Calculated properties

r²SCAN+rVV10 predicts that tetragonal TaMoN(001)/marcasite-type OsSb2(101) has a shortest distance across the interface of 2.47 Å and an interface dipole (ID) of -2.26 eV. r²SCAN+rVV10 predicts that Rh(001) on a BaWO4(101) (scheelite type) substrate has an equilibrium interface separation d_eq of 2.11 Å. r²SCAN+rVV10 predicts that R-3c LaAlO3(01-12) on Fm-3m SrO(100) has a shortest distance across the interface of 2.37 Å. r²SCAN+rVV10 predicts that P63/mmc Ti(0001) on P-3c1 Mg4Nb2O9(0001) has a shortest distance across the interface of 1.97 Å and an interface dipole (ID) of 3.02 eV. r²SCAN+rVV10 with HSE06 band edges predicts that cubic KBr(110) deposited on orthorhombic La2TiO5(001) has a VBM of KBr relative to La2TiO5 of -0.651 eV and a CBM of KBr relative to La2TiO5 of -0.229 eV. r²SCAN+rVV10 with HSE06 band edges predicts that P4/mmm TiAl(001) on Fdd2 Ba3P4(100), fit 3 (remark: this method failed a lab check: a barrier's change between two metals on one substrate) has a Φ_Bn of 0.585 eV and a Φ_Bp of 0.486 eV. HSE06 + spin-orbit coupling gives the GaAs0.875Sb0.125/In0.375Ga0.625As interface, coherently strained to (110)-oriented In0.3125Ga0.6875As a CBM of In0.375Ga0.625As relative to GaAs0.875Sb0.125 of -0.122 eV, a VBM of GaAs0.875Sb0.125 relative to In0.375Ga0.625As of 0.129 eV, a theoretical energy gap of GaAs0.875Sb0.125 of 0.766 eV and a theoretical energy gap of In0.375Ga0.625As of 0.773 eV. r²SCAN+rVV10 with HSE06 band edges gives TiO2(110) [P4_2/mnm] deposited on cubic InP(110) a VBM of TiO2 relative to InP of -1.67 eV and a CBM of TiO2 relative to InP of 0.324 eV. r²SCAN+rVV10 predicts that delafossite PtCoO2(0001)/rhombohedral NaInS2(10-14) has a shortest distance across the interface of 2.28 Å and an interface dipole (ID) of 1.71 eV. r²SCAN+rVV10 predicts that P63/mmc C(0001) on R-3 NaBiO3(0001) (remark: this method failed a lab check: work of separation) has a work of separation W_sep of 0.326 J m⁻². a dielectric-dependent hybrid + spin-orbit coupling gives the β-In0.5Ga1.5O3/β-AlIn0.5Ga0.5O3 interface, coherently strained to (−201)-oriented β-In0.5Ga1.5O3 a CBM of β-AlIn0.5Ga0.5O3 relative to β-In0.5Ga1.5O3 of 0.453 eV, a theoretical energy gap of β-In0.5Ga1.5O3 of 4.42 eV and a theoretical energy gap of β-AlIn0.5Ga0.5O3 of 5.04 eV. DFT-r2SCAN predicts that the (001) surface of Cd2Sn2As3N [C2] has an ionization potential (IP) of 5.06 eV. r²SCAN+rVV10 predicts that loellingite FeAs2(001)/tetragonal CuInS2(101) has a work of separation W_sep of 1.24 J m⁻², a shortest distance across the interface of 2.21 Å and an interface dipole (ID) of -0.598 eV. r²SCAN+rVV10 predicts that fcc Au(100)/antiperovskite Ti3AlC(100), coincidence cell 2 has a work of separation W_sep of 3.93 J m⁻², a shortest distance across the interface of 2.72 Å and a ΔΦ (Au relative to Ti3AlC) of 1.47 eV. r²SCAN+rVV10 with HSE06 band edges predicts that F-43m ZnSe(110) on P4/nmm ThOTe(001) has a VBM of ZnSe relative to ThOTe of -0.706 eV and a CBM of ZnSe relative to ThOTe of 1.09 eV. r²SCAN+rVV10 gives tetragonal Ga2AsP(001) [zincblende (100)]/tetragonal SrMoO4(001) a work of separation W_sep of 0.868 J m⁻², a shortest distance across the interface of 2.06 Å and an interface dipole (ID) of 1.07 eV. r²SCAN+rVV10 predicts that cubic CaO(100)/orthorhombic SrH2(100) has a work of separation W_sep of 0.654 J m⁻², a shortest distance across the interface of 2.22 Å and an interface dipole (ID) of -1.09 eV. r²SCAN+rVV10 with HSE06 band edges gives orthorhombic Ca3SiO(110) deposited on hexagonal BN(0001) a VBM of Ca3SiO relative to BN of 4.36 eV and a CBM of Ca3SiO relative to BN of -0.607 eV. r²SCAN+rVV10 with HSE06 band edges predicts that P63/mmc Re(0001) on Fd-3m Lu2Ti2O7(110) (remark: this method failed a lab check: a barrier's change between two metals on one substrate) has a Φ_Bn of 0.654 eV and a Φ_Bp of 3.62 eV. r²SCAN+rVV10 gives α-Al(111)/rhombohedral Bi2Te2S(0001) a shortest distance across the interface of 2.98 Å and an interface dipole (ID) of -0.212 eV. r²SCAN with HSE06 band edges predicts that the Zr5Si3/InP(001) metal-semiconductor junction (remark: this method failed a lab check: a barrier's change between two contacts on one III–V crystal; this method failed a lab check: a barrier's change between two nitrides or other such compounds on Si or Ge) has a Φ_Bn of 0.335 eV and a Φ_Bp of 1.00 eV. r²SCAN+rVV10 predicts that α-Ge3N4(10-10)/orthorhombic BaH2(100) has a work of separation W_sep of 1.75 J m⁻², a shortest distance across the interface of 1.52 Å and an interface dipole (ID) of 0.829 eV. a dielectric-dependent hybrid + spin-orbit coupling gives the AgTa0.25Sb0.75O3/PbTiO3 interface, coherently strained to (001)-oriented PbTiO3 (remark: this method failed a lab check: barrier for electrons) a CBM of PbTiO3 relative to AgTa0.25Sb0.75O3 of 0.950 eV. DFT-r2SCAN gives L10 TiGa [P4/mmm] a shear elastic modulus of 81 GPa and a Young's modulus (Y) of 201 GPa.